Simulation summary

Ga3PAs2 [#12] (ordered, space group C2/m, 50% unlike pairs) was studied in LDA (remark: doubtful: it includes the strain energy of another functional's geometry), where its ΔE relative to the C2/m ordered structure (56% unlike pairs) equals -4.177 meV/atom.